DFT results

TaMgN2 (I41/amd) | r²SCAN | optical reflectivity R at 450 nm 20 % | optical reflectivity R at 550 nm 47 % | optical reflectivity R at 633 nm 67 % | optical reflectivity R at 650 nm 68 %
Mg3Rh2 (P4/mbm) | r²SCAN | optical reflectivity R at 450 nm 46 % | optical reflectivity R at 550 nm 50 % | optical reflectivity R at 633 nm 57 % | optical reflectivity R at 650 nm 57 %
Pt3La5 (P63/mcm) | r²SCAN | optical reflectivity R at 450 nm 38 % | optical reflectivity R at 550 nm 64 % | optical reflectivity R at 633 nm 69 % | optical reflectivity R at 650 nm 70 %
In2PdSr2 (C2/m) | r²SCAN | optical reflectivity R at 450 nm 52 % | optical reflectivity R at 550 nm 61 % | optical reflectivity R at 633 nm 63 % | optical reflectivity R at 650 nm 62 %
SnAu6Sb (I4/mmm) | r²SCAN | optical reflectivity R at 450 nm 66 % | optical reflectivity R at 550 nm 68 % | optical reflectivity R at 633 nm 68 % | optical reflectivity R at 650 nm 69 %
Y6Ge2SbTe3 (C2/m) | r2SCAN+rVV10 | optical reflectivity R at 450 nm 34 % | optical reflectivity R at 550 nm 35 % | optical reflectivity R at 633 nm 38 % | optical reflectivity R at 650 nm 38 %
Mo3V5 (Cmmm) | r²SCAN | optical reflectivity R at 450 nm 54 % | optical reflectivity R at 550 nm 60 % | optical reflectivity R at 633 nm 60 % | optical reflectivity R at 650 nm 61 %
BiIn2Zn (P4/mmm) | r2SCAN+rVV10 | optical reflectivity R at 450 nm 87 % | optical reflectivity R at 550 nm 87 % | optical reflectivity R at 633 nm 88 % | optical reflectivity R at 650 nm 87 %
HfTaNiSi2 (C2/m) | r²SCAN | optical reflectivity R at 450 nm 47 % | optical reflectivity R at 550 nm 48 % | optical reflectivity R at 633 nm 50 % | optical reflectivity R at 650 nm 51 %
Ni2Sr2AsP (P-6m2) | r²SCAN | optical reflectivity R at 450 nm 29 % | optical reflectivity R at 550 nm 49 % | optical reflectivity R at 633 nm 47 % | optical reflectivity R at 650 nm 48 %
Mg3PtAu2Ga3 (P-62m) | r²SCAN | optical reflectivity R at 450 nm 55 % | optical reflectivity R at 550 nm 73 % | optical reflectivity R at 633 nm 77 % | optical reflectivity R at 650 nm 77 %
Ti2Fe3Sn (P63/mmc) | r²SCAN | optical reflectivity R at 450 nm 53 % | optical reflectivity R at 550 nm 54 % | optical reflectivity R at 633 nm 58 % | optical reflectivity R at 650 nm 58 %